## AlN, C_N-Ca_Al, charge -1, spin 1/2, about C3v symmetry, nucleus: Ca with 3 N at 2.19 to 2.20 Å and 1 C at 2.25 Å, part of the defect, 2.25 Å from the atom with the most spin
PBEsol on HSE06 geometries results
C_Q(⁴³Ca): -4.01 MHz
∫(ρ↑ − ρ↓) dV over the atom's Voronoi cell: 0.085 electrons

## cubic Y₂O₃, Ca_Y-Ge_Y, charge +1, spin 1/2, on the Y site with 6 O at a mean 2.28 Å and the Y site with 6 O at a mean 2.28 Å, about C1 symmetry, nucleus: Ca with 6 O at 2.32 to 2.60 Å, part of the defect, 2.38 Å from the atom with the most spin
HSE results
C_Q(⁴³Ca): -4.34 MHz
nuclear quadrupole coupling asymmetry η: 0.45
∫(ρ↑ − ρ↓) dV over the atom's Voronoi cell: -0.004 electrons
s contribution to the site's PAW-sphere spin magnetisation: -0.001 electrons
N_d↑ − N_d↓ in the atom's PAW sphere: -0.002 electrons

## alpha-Al₂O₃, Ca_Al-Hᵢ, charge +2, spin 1, about C1 symmetry, nucleus: Ca with 6 O at 2.08 to 2.42 Å, part of the defect, 4.11 Å from the atom with the most spin
DD-PBE0 on HSE06 geometries results
C_Q(⁴³Ca): 4.96 MHz
∫(ρ↑ − ρ↓) dV over the atom's Voronoi cell: 0.027 electrons